Calculated properties

With r²SCAN+U, we obtain for KV4O10 (space group Cmcm, #63) a net magnetization of 0.1 μB per atom.
Calculations on Cr2GeC MAX phase (space group P6_3/mmc, #194) with B3LYP (remark: in its own antiferromagnetic order) yield a net magnetization of 0.0 μB per atom.
With revPBE, we obtain for polydymite (Ni3S4) a net magnetization of 0.0 μB per atom.
With RPBE, we obtain for inverse spinel CuFe2O4 (space group Imma) a net magnetization of 0.1 μB per atom. In the lab, CuFe2O4 (inverse spinel) shows a saturation moment per atom of 0.186 μB (0 K).